TiV2Tc2 (R-3m) by DFT (r2SCAN) -> V/N 14.0 A^3/atom